Calculations on an ultrathin sheet of Ge2SeS with DFT-PBEsol (remark: doubtful: it includes the strain energy of another functional's geometry) yield an energy of mixing from GeSe and GeS as such sheets of 5.200 meV/atom.